First-principles data

Sr2SnPbH12 (space group R-3) / LDA (remark: doubtful: it includes the strain energy of another functional's geometry) / SrPbH6–SrSnH6 mixing energy (R-3 endmembers as reference) 1.352 meV/atom